Computed values

wurtzite GaN, Fe at an interstitial site, +2 charge state, spin-2, near-Cs symmetry by HSE06 => total iron spin population 3.42 electrons, total gallium spin population 0.04 electrons, total nitrogen spin population 0.54 electrons